Simulation summary

reaction TaCl₂I(g) → TaClI(g) + Cl(g); PBE0-D3(BJ)//ωB97X-D3(BJ) (remark: not checked against measurements; a ground state's spin is unsure); bond dissociation energy at 0 K 4.79 eV
reaction Al(GeH₃)Cl₂(g) → Al(GeH₃)Cl(g) + Cl(g); ωB97M-V//ωB97X-D3(BJ) (remark: not checked against measurements); bond dissociation energy at 0 K 5.02 eV
gas-phase dissociation Rh(EtCp)(C2H4)2 → Rh(C2H4)2 + EtCp; B2GP-PLYP-D3(BJ)//ωB97X-D3(BJ) (remark: not checked against measurements); bond dissociation energy at 0 K 3.87 eV
the gas-phase dissociation HfF4(NH3) → HfF3(NH3) + F; CCSD(T)//ωB97X-D3(BJ) (remark: not checked against measurements); bond dissociation energy at 0 K 7.09 eV